Calculated properties

VMo4 [C2/m]; PET-MAD-S 1.6 (machine-learned potential); volume per atom 15 Å³ per atom
trigonal In6P4AsSb [P3m1], germanium-for-arsenic substitution, 1 in 4; LDA (remark: doubtful: it includes the strain energy of another functional's geometry); ΔE_sub 0.8 eV
monoclinic ordered Mg4AuCu2Al0.5Ga0.5 [P2/m]; HISS; volume per atom 17 Å³ per atom
Ba3InSe4Br [Fmmm], S substituting for Br, 1 in 4; r²SCAN+D3(BJ)-ATM; ΔE_sub 2.5 eV
monoclinic Ga6P3As2Sb [Pm], neutral phosphorus vacancy (site 2 of 3), 24-atom cell, from the pure elements; r2SCAN; energy of formation 3.3 eV
monoclinic Sr2ZnNSb [P2_1/m], aluminum-for-zinc substitution, 1 in 8; r²SCANh; net spin magnetisation per cell 1 μB; largest local spin magnetic moment μ_spin 0.082 μB
orthorhombic HfPtSi [Pnma]; N12-SX; calculated E_LUMO − E_HOMO 0.000 eV
BaAg2Sn2 [I4/mmm], (100) surface, 7.2 Å film; r2SCAN; electron work function 3.7 eV
hexagonal SrCuBi (11-20) surface [P-6m2], 18.2 Å film; TM; electron work function 3.4 eV
Cu2Al2S3Se [C2], Zn substituting for Al, 1 in 8; LDA (remark: doubtful: it includes the strain energy of another functional's geometry); ΔE_sub 1.4 eV
2H-TaS2 [P6_3/mmc], chlorine-for-sulfur substitution, 1 in 16; SCAN+rVV10 (remark: doubtful: the cells may differ in a second way, such as a distortion that only some of them made, so their differences needn't come from the stated change); density of states N(E) averaged over approximately EF ± 0.4 eV 0.465 states/eV per atom
Ti2FeIn [P4/mmm]; r2SCAN; density of states N(E) averaged over approximately EF ± 0.2 eV 0.935 states/eV per atom; average band velocity magnitude at EF 2.117 10⁵ m/s
monoclinic YFeF6 (100) surface [C2/m], 13.1 Å film; HSE06; CBM depth below vacuum 7.4 eV
A15 V3Ir [Pm-3n], zirconium-for-vanadium substitution, 1 in 24; HSE06 (remark: doubtful: it includes the strain energy of another functional's geometry); ΔE_sub 1.1 eV
hexagonal CrRu5 [P-62m]; r2SCAN; density of states N(E) averaged over approximately EF ± 0.4 eV 0.894 states/eV per atom
monoclinic Ta2MoO6 [C2/m]; r2SCAN; cell parameter a 5.189 angstrom; lattice parameter b 8.986 angstrom; cell length c 4.542 angstrom; crystal density 8.686 g/cm^3; mean nearest-neighbour (NN) spacing 2.030 angstrom; average distance between Mo and its 6 nearest neighbours 2.144 angstrom